formula	symmetry	case	theory	remark	result
α-quartz SiO2	P3221	S on O's site next to Sn on Si's site, in its lowest form at each charge	HSE06	the supercell may bias an open shell's anisotropy; not checked against measurements	dΔE_f/dε for (001) in-plane biaxial strain (positive in tension), q = -1, ε$_F$ = 0 at the VBM -181 meV/%; dE_f/dε for uniaxial stress ∥ [100] (ε > 0 in tension, q = -1, E$_F$ = E$_{VBM}$, min. over orientations) -114 meV/%; max ∂E$_{form}$/∂ε for [100] uniaxial stress, tension positive, maximum taken over orientations, charge state q = -1, ε$_F$ = VBM -45 meV/%
rutile tin dioxide	-	Cr$_\text{Sn}$ defect, lowest-energy structure taken separately for each charge	DD-r2SCAN	the spin is unsure; the supercell may bias an open shell's anisotropy; not checked against measurements	dΔE_f/dε for (001) in-plane biaxial strain (positive in tension), q = +1, ε$_F$ = 0 at the VBM 152 meV/%; dE^f/dε under [100] uniaxial tension, charge state +1, E$_F$ = E$_V$ 30 meV/%